Calculated properties

- adsorbed COOH on Ru(10$\bar{1}$5) bearing 1.2 preadsorbed 2,3-dimethylbutadiene (dmbd) molecules per nm², 1.69 nm² cell, dmbd: 2,3-dimethylbutadiene: RPBE//rev-vdW-DF2 (remark: the same calculation in rev-vdW-DF2 missed its lab check on clean surfaces) formation energy w.r.t. H$_2$O(g) + CH$_4$(g) + H$_2$(g) 1.53 eV
- SiH2Cl adsorbed on Si-terminated tetragonal MoSi2(112) precovered with 6.5 Br per nm², 1.24 nm² cell: RPBE//rev-vdW-DF2 (remark: the same calculation in rev-vdW-DF2 missed its lab check on clean surfaces; the surface itself rearranges; the layer rearranges into a higher form than its reference, and a lower one may exist; the layer has a lower arrangement that the search missed) formation energy w.r.t. SiH$_4$(g) + HCl(g) + H$_2$(g) 0.40 eV
- Ga dangling bond with three N back-bonds and added SH near the Si$_3$N$_4$ interface on the polar faces of GaN, 0.6 Å into the GaN from interface 1, the Ga face, (0001), of GaN against Si3N4: HSE06 (remark: one site in one model; the passivant also bonds to other atoms; the defect moves or rebonds away from this site; its depth differs with its charge) spin-only total magnetic moment of the supercell, charge state +1 1 μB, largest Hirshfeld atomic magnetic moment, on N, in charge state +1 0.46 μB
- tetragonal strontium titanate, substitutional cadmium impurity at the titanium site (CdTi), net spin 1 μB at charge +1 and 0 μB at charge 0, in a metastable form at charge 0: DD-r2SCAN (remark: depends on the cell's size; may include a distortion of the host itself; such values missed their lab check) vertical transition energy for radiative electron capture, initial charge state +1 1.53 eV, vertical valence-band-to-defect transition energy, initial charge +1 2.22 eV
- ordered Hf$_{0.5}$Zr$_{0.5}$O$_2$ in Pc, substitutional nitrogen impurity at the oxygen site adjacent to a substitutional tantalum impurity at the hafnium site (NO–TaHf), polar orthorhombic phase, Hf and Zr in alternate (001) planes, charge 0, on the O site with 2 Hf at 2.13 to 2.25 Å and 2 Zr at 2.13 to 2.26 Å: r²SCAN (remark: such values missed their lab check, which had only other elements) initial-state Zr 3d core-level binding-energy shift relative to the perfect crystal (single atom 2.7 Å from the defect center, lower value of the 2 inequivalent sites at that distance) -0.28 eV, initial-state ΔE$_B$(Zr 3d) w.r.t. perfect crystal (one atom at r = 2.7 Å from defect center, higher-valued of 2 site types at this r) -0.12 eV, ΔE$_B$(Hf 4f) w.r.t. perfect bulk (initial-state approx., 1 atom, 2.7 Å from defect center) -0.12 eV
- β-Si$_3$N$_4$(0001) surface with 6.0 NH$_2$/nm² and 6.0 NH/nm², reaction N-H* + Si(NCO)4 → N-Si(NCO)3* + HNCO (first ligand exchange), 1.50 nm² cell: transition-state theory on rev-vdW-DF2//r2SCAN+rVV10 (remark: r2SCAN+rVV10 missed its lab check on barriers) log10 of the rate constant (s⁻¹) for reaction from the adsorbed state at 300 °C 10.3, log10 of the rate constant (s⁻¹) for reaction from the adsorbed state at 400 °C 10.6
- cubic copper (Cu) in Fm$\bar{3}$m, solute element Co at the (100)-oriented free surface, unreconstructed, with the step along [011], on the vicinal (9 -1 1) surface with terraces 11.4 Å wide, one Co per 7.6 Å of step, with Co in place of a step-edge Cu atom: PBEsol (remark: converged only to about 0.04 eV) work-function shift Δφ with respect to the clean surface 0.04 eV
- α-cristobalite SiO$_2$(101) with a single-silanol density of 4.9 nm⁻², band of the bend of OH bonded to Si (mixed with the bend of OH bonded to Ru and Si; the higher in wavenumber of 2 such; one mode per cell) at the reacting site after the step O-Ru(C5H5)* + H2O → O-Ru(OH)* + CpH (earlier: RuCp2 binds at O-H and loses Cp as CpH), 1.6 nm² cell: r2SCAN+rVV10 (remark: such values missed their lab check in r2SCAN+rVV10; the product may have lower forms) harm. freq. 962 1/cm
- O vacancy with added N near the amorphous ZrO$_2$/amorphous SiO$_2$ interface, 0.3 Å into the amorphous ZrO2 from interface 1: HSE06 (remark: one site in one model; a metastable level; the glass itself may hold the carrier; the defect moves or rebonds away from this site; includes a wider rearrangement of the stack; this method missed its lab check) defect level (+4/+3) above E$_V$ of a-ZrO$_2$ 0.05 eV
- bare buckled-dimer Ge(100)-p(2×2) surface, band of the antisymmetric C-H stretch of CH3 bonded to N (2 modes per cell) at the reacting site after the step SiMe3(NMe2) → SiMe3* + NMe2*, 1.3 nm² cell: rev-vdW-DF2 (remark: the product may have lower forms) intensity-weighted mean harmonic frequency 2979 1/cm
- indium zinc oxide (amorphous, 1 In per 3 Zn), In atom (with a share of the trapped electrons; neighbours O at 2.10, 2.13, 2.26, 2.36 and 2.36 Å; nearest metal Zn at 3.00 Å; 2.18 Å from the defect) at an O vacancy (charge 0; the missing O was bonded to 2 In and 2 Zn; nearest metals Zn at 1.8 Å, In at 2.2 Å, In at 2.2 Å, Zn at 2.4 Å and Zn at 3.1 Å): r²SCAN (remark: such values missed their lab check, which had only other elements; a learned potential made the glass; it may ionize in a larger cell) C_Q(¹¹⁵In) -295 MHz, η (EFG) 0.54
- gas-phase dissociative ionization e⁻ + MoCl4(thf)2 → MoCl3(thf)2⁺ + Cl + 2 e⁻, thf: tetrahydrofuran: ωB97M-V//ωB97X-D3(BJ) (remark: not checked against measurements) thermochemical threshold E$_{th}$(0 K) 9.22 eV
- ZrO$_2$:Y,Gd (P21/c monoclinic), Y on 3.12% and Gd on 3.12% of cation sites, compensating vacancies on 1.56% of O sites, stress-free, one quasi-random Zr30YGdO63 cell: HSE06 (remark: not checked against measurements) ε$_∞$ (mean) 4.43
- ring adsorbate cyclo[CH$_2$CH$_2$CHCHCH$_2$CHCHCH] on θ-CuAl$_2$(101) (Al/Cu-terminated): optB88-vdW//rev-vdW-DF2 (remark: the same calculation in rev-vdW-DF2 missed its lab check) formation energy with CH$_4$(g) and H$_2$(g) as reference states 7.67 eV
- pristine (111) facet of Ni, ordered monolayer of the phosphonic acid C6H7O3P (R-PO(OH)2 → RPO3H* + ½ H2, R = phenyl), 3.85 molecules per nm², 2 per cell: rev-vdW-DF2 (remark: this kind of calculation missed its lab check; such changes were mostly too negative) coating-induced work function change -1.86 eV
- 1T-hafnium disulfide in P$\bar{3}$m1, substitutional rhenium impurity at the hafnium site (ReHf), with the pure elements as reservoirs: rev-vdW-DF2 with HSE06 band edges (remark: not checked against measurements) energy of defect formation with the Fermi level at the gap centre 4.78 eV, thermodynamically stable charge state at E$_F$ = E$_{VBM}$ + E$_g$/2 0.00 e
- gaseous BiCl3, name: bismuth trichloride: G0W0@ωB97X-D3(BJ)//ωB97X-D3(BJ) (remark: not checked against measurements) negative of the energy of occupied level 8 relative to vacuum, counted from the highest, degenerate levels grouped 25.9 eV
- gas-phase dissociative electron attachment e⁻ + ZrCpF2 → ZrCpF + F⁻: CCSD(T)//ωB97X-D3(BJ) (remark: not checked against measurements) thermochemical threshold E$_{th}$(0 K) 3.39 eV
- Ce_Zn-doped Zn$_2$SnO$_4$ (P$_{4122}$) at 3.12% Zn-site occupancy, 7.7×10²⁰ cm⁻³, periodic array of neutral dopants, site beside 4 O, at the undoped r2SCAN lattice, no spin-orbit coupling: LAK on r2SCAN geometries (remark: not checked against measurements; the relaxation didn't fully converge) E$_F$ − E$_C$ (rigid-band approximation, undoped host at the same electron concentration) 0.945 eV, D(E$_F$) for rigid bands of the pure host at matched electron density 1.5e+21 per eV per cm³
- aqueous Ge-O scission with H$_2$O$_2$ as the etching species (no O-O cleavage, GeH(SiH$_3$)$_2$-OH cluster for SiGe), 3 further explicit waters, etchant at 1 mol/L, an alternative to the lowest path found, associative path: r2SCAN-D4/SMD//B3LYP-D4 (remark: this method missed its lab check) ΔG‡ at 25 °C (maximum rise in G from the reactants or any prior minimum) 75.9 kJ/mol
- reaction of TaF$_5$ with PH$_3$ to form Ta(PH$_2$)F$_4$ and HF in the gas phase: PBE0-D3(BJ)//ωB97X-D3(BJ) (remark: the same calculation in ωB97M-V missed its lab check on transition metals' reaction enthalpies) 298 K reaction enthalpy 119.8 kJ/mol
- TiTaN2 in I41/amd, O trapped at a vacancy of N, O next to 3 Ta and 3 Ti and 2 N, including the vacancy's formation, O taken from O2 gas, removed N referred to the pure element: PBEsol on rescaled r2SCAN geometries (remark: not checked against measurements; the real crystal is probably full of vacancies, unlike this ideal one) solution energy E$_{sol}$ excluding zero-point energy -1.12 eV, energy of dissolution (r2SCAN ZPVE included) -1.11 eV
- gas-phase dissociative ionization e⁻ + AlH2(SMe) → AlH2 + SMe⁺ (rearranged) + 2 e⁻: CCSD(T)//ωB97X-D3(BJ) (remark: not checked against measurements) thermochemical threshold E$_{th}$(0 K) 11.78 eV
- O vacancy with added 2 F near the interface of nitrided SiO2 on the polar faces of 4H-SiC, 0.6 Å into the amorphous SiO2 from interface 2, the C face, (000-1), of 4H-SiC against nitrided SiO2: HSE06 (remark: one site in one model; shallow levels aren't counted; its rebonding leaves an atom further out short of a bond; its depth differs with its charge) most stable charge state when E$_F$ lies at the CBM of 4H-SiC -2 e
- H-terminated Si(100)-(2×1) with one H per dimer atom, reaction Si-H* + AlMe3 → Si-Me* + AlHMe2 (ligand's swap with surface hydrogen), 1.18 nm² cell: r2SCAN+rVV10 out-of-plane dipole moment change per cell from the starting surface to the transition state (outward positive) 0.12 e Å, Hirshfeld (stockholder) charge of the reacting Si atom in the transition structure 0.13 e, Hirshfeld (stockholder) charge of the reacting H atom in the transition structure -0.09 e, Hirshfeld (stockholder) charge of the reacting Al atom in the transition structure 0.40 e, Hirshfeld (stockholder) charge of the reacting C atom in the transition structure -0.21 e, outward dipole of the supercell after the reaction and removal of any gaseous by-product, minus that of the pre-reaction surface 0.11 e Å
- monoclinic Al$_7$BN$_8$ in Cm, substitutional barium impurity at the aluminum site (BaAl), an ordered alloy, on the 4b site with 4 N neighbours at a mean 1.90 Å: r²SCAN minimum Ba–N interatomic distance in charge state -1 2.39 Å, distance of the Ba atom from the lattice site, charge -1 0.15 Å
- water-induced Si-O bond cleavage of the Si(CH$_2$CH$_2$CF$_3$)(OH)$_2$-OSiH$_3$ cluster (low-k film or silane monolayer model) in aqueous solution, 3 further explicit waters, in pure water, associative path: PBE0-D3(BJ)/SMD//B3LYP-D4 (remark: this method missed its lab check; in ωB97M-V/SMD it lies below a neighboring minimum, so is no barrier from that side) ΔG‡(TS1) relative to separated reactants (Si–O formation + 2 H transfers, 25 °C) 94.6 kJ/mol, G(TS2) − G(separated reactants) for Si–O bond breaking with H transfer at 25 °C 91.9 kJ/mol
- reaction Co(EtCp)2(g) + 5 HCHO(g) → Co(s) + 2 cyclo[C(CHCH3)CHCHCHCH](g) + 5 CO(g) + 6 H2(g): r2SCAN+rVV10//rev-vdW-DF2 (remark: this method missed its lab check, putting depositions too far uphill) electronic energy of reaction 4.68 eV, free energy change of the reaction at 200 °C, 1 bar of each gas -0.92 eV, free energy change of the reaction at 300 °C, 1 bar of each gas -1.85 eV, free energy change of the reaction at 400 °C, 1 bar of each gas -2.79 eV
- V_O + N near the interface of a-SiO$_2$ on a-InGaZnO$_4$ (model 2), 6.6 Å into the amorphous InGaZnO4 from interface 1: HSE06 (remark: one site in one model; a nearby site is lower; a lower state of another sort isn't counted; a lower structure may be missing; the passivant doesn't stay bonded at the defect; includes a wider rearrangement of the stack; an unsure charge correction; not checked against measurements) energy released on binding a free N atom, with the Fermi level at the valence-band maximum of amorphous InGaZnO$_4$ 8.78 eV
- manganese interstitial in hydrogenated SiCN glass, 39 at.% hydrogen, charge +1, mean over cells' lowest sites: r²SCAN (remark: this method missed its lab check; the glass is a bond-switching model) distance from Mn to its nearest neighbor 1.92 Å
- surface reaction SiH$_3$Cl* → SiH$_3$* + Cl* on the (110) face of CsCl-type RuSi with mixed Ru–Si termination and 6.2 preadsorbed CO per nm², 0.97 nm² cell: harmonic transition-state theory on rev-vdW-DF2 (remark: this method missed its lab check on clean surfaces' barriers) base-10 logarithm of the reaction probability per incident gas molecule at 300 °C, if not blocked by the layer -2.4
- tetragonal (P42/nmc) Hf0.5Zr0.5O2, clamped to the polar phase's (101) plane at +1% biaxial strain, in its own lowest orientation, one quasi-random Hf16Zr16O64 cell: LDA (remark: the same calculation in r2SCAN+rVV10 missed its lab check) ΔE relative to the polar Pca2_1 film 38.1 meV per formula unit